Computed values

Crystal, Symmetry, Case, Method, Remark, Result
monoclinic HfO2, P21/c, F–vacancy complex (F(O)–V(Hf)), r2SCAN meta-GGA, -, "lowest energy found relative to the nearest pair (charge -3, 4.87 Å apart) 1.06 eV; lowest energy found relative to the nearest pair (charge -3, 4.98 Å apart) 1.12 eV"
AgAlSiSe4, I-4, "N on the Se site, at the chemical potential limit most favorable to the defect", r2SCAN+rVV10 with HSE06 band edges, further charges may be stable, formation energy with Fermi level at valence band top (charge 0) 2.79 eV; formation energy with Fermi level at valence band top (charge -1) 3.21 eV